PBE gives a neutral Li interstitial in Li2HfWO6 (space group R3) (40-atom cell) a maximum change in position of a host atom of 0.458 Å.